First-principles data

1. NiGaS2Br2 in No. 25, isolated sheet, layer number N = 1: HSE06 computed band gap 0.00 eV
2. HfPtSe3Te in No. 6, isolated sheet, layer number N = 1: PBEsol (remark: doubtful) work function φ 4.47 eV
3. HInO2 in No. 31, point defect P_{O} (4-fold site), 1 in every 16 substituted: PBE substitution energy 5.47 eV
4. Sn2GeSi(11-20) surface in No. 160, H-terminated 4.3 Å slab: PBEsol ionization potential 4.91 eV
5. Ca2SbCl(11-20) surface in No. 156, 4.6 Å thick film: HSE06@PBE computed direct band gap 2.204 eV
6. TaNbC in No. 10, neutral point defect V_{C} (next to 3 Nb and 3 Ta), 24 atoms per supercell: PBE average DOS within approximately ±0.4 eV of the Fermi level 0.528 states/eV per atom
7. HfTi2N3 in I4/mmm, Nb substituting for Hf, 1 in 5: MACE-MPA-0 (machine-learned potential) substitution energy 1.68 eV
8. CsKAgSbCl6 in No. 216: PBEsol+D3 computed band gap 1.07 eV
9. Si4GeC3 in No. 215: PBE maximum phonon frequency at Γ (simulation cell) 635.9 cm⁻¹, formation energy referenced to the F-43m phases of SiGe and SiC 408.1 meV per atom
10. In2AlN3 in Cmc21, neutral Al vacancy, 24-atom cell: PBE (remark: doubtful: the moment doesn't fit the electron count, so bands are partly filled on this k-mesh) net spin magnetisation per cell 2.887 μ_B, highest spin magnetic moment among all atomic sites 0.468 μ_B
11. tungsten mononitride (WN) in No. 186, (10-10) face, 7.6 Å thick film: PBE surface energy per unit area 1.31 J/m^2
12. LaCo2B2(100) surface in No. 139, 3.6 Å thick film: PBEsol avg. NN distance rNN 2.069 Å, slab thickness between the outermost nuclei 2.078 Å, minimum distance between any two atoms 1.886 Å
13. HfTa2Ge2Si4(001) surface in No. 21, 13.4 Å thick film: optB86b-vdW computed band gap 0.00 eV
14. GaAlN2 in Pmc21, neutral Ga vacancy, 32-atom cell: PBE net spin magnetisation per cell 3 μ_B, highest spin magnetic moment among all atomic sites 0.431 μ_B
15. WMoN2 in P-3m1, Hf substituting for W, 1 in 9: PBE average DOS within approximately ±0.4 eV of the Fermi level 0.431 states/eV per atom
16. WZrS3Te, isolated sheet: PBEsol cell length a 3.389 Å, unit-cell edge length b 5.963 Å, avg. NN distance rNN 2.490 Å, thickness excluding van der Waals radii 3.535 Å, average distance between Te and its 3 nearest neighbours 2.798 Å
17. Al2Cu(001) surface in No. 10, 13.1 Å thick film: LDA computed band gap 0.00 eV [experimental value: bulk Al2Cu (Al2Cu type, I4/mcm): band gap = 0 eV (a metal, no gap)]
18. Cd4Zn2TeS5 in No. 5: PBEsol (remark: doubtful) directional harmonic mean hole mass ⟨1/mh*⟩⁻¹ 0.289 m_e
19. LiAg3H4F8 in R-3m: SevenNet-l3i5 (machine-learned potential) formation energy per atom -1.57 eV/atom
20. BiSbSe2Te, isolated sheet: r2SCAN cell length a 4.187 Å, thickness excluding van der Waals radii 7.193 Å
21. MoSeTe in No. 51, point defect Bi_{Mo} (next to 2 Se and 4 Te), 1 in every 8 substituted: PBE0 (remark: doubtful) net spin magnetisation per cell 0.000 μ_B, highest spin magnetic moment among all atomic sites 0.000 μ_B
22. NbPSe(100) surface in No. 71, 8.6 Å thick film: r2SCAN surface energy per unit area 1.24 J/m^2
23. K2O6BrCl in No. 160: r2SCAN formation energy per atom -0.74 eV/atom
24. TiCo2Al2 in No. 107, point defect Ge_{Al} (8-fold site), Ge doping level: 10%: PBEsol average DOS within approximately ±0.4 eV of the Fermi level 0.789 states/eV per atom
25. TaP in P-6m2, (11-20) surface, 9.9 Å film: r2SCAN average DOS within approximately ±0.2 eV of the Fermi level 0.386 states/eV per atom
26. caesium tetrafluorobromate (CsBrF4) in No. 12, point defect S_{Br} (site 2 of 2), 1 in every 4 substituted: PBEsol net spin magnetisation per cell 1 μ_B, highest spin magnetic moment among all atomic sites 0.393 μ_B
27. LiBaBi(11-20) surface in No. 187, 4.9 Å thick film: PBE work function φ 1.92 eV
28. Hf2CN in No. 166: r2SCAN average DOS within approximately ±0.4 eV of the Fermi level 0.205 states/eV per atom
29. beta-carborundum: PET-OMAD-S (machine-learned potential) bulk modulus 213 GPa [experimental value: bulk modulus = 224 GPa (β (cubic))]
30. GeS2 in P42/nmc, sheet, 1 layer: HSE06@PBE ionization potential 6.32 eV
31. In2Ga3Sb5 in No. 5: r2SCAN cell length a 14.03 Å, unit-cell edge length b 6.311 Å, lattice constant c 9.926 Å
32. LaPd2Sb2 in No. 129: r2SCAN+rVV10 average DOS within approximately ±0.2 eV of the Fermi level 0.359 states/eV per atom